First-principles data

| crystal | space group | method | calculated band gap [eV] |
|---|---|---|---|
| CuCeGe | P6_3/mmc | r2SCAN meta-GGA | 0.00 |